Computed values

Calculations on iron monosilicide [R-3m] with r2SCAN meta-GGA yield a computed bandgap energy of 0.00 eV. In the lab, FeSi (ε, B20, P213) shows a band gap of 0.06 eV.
With optB88-vdW, we obtain for ScNbB2 [Amm2] a computed bandgap energy of 0.00 eV.
With DD-RSH-CAM, we obtain for Rb2PtO2 [Immm] a computed bandgap energy of 4.79 eV.
Calculations on LaNiMnGe2 [F222] with PBEsol+DMFT yield a computed bandgap energy of 0.00 eV.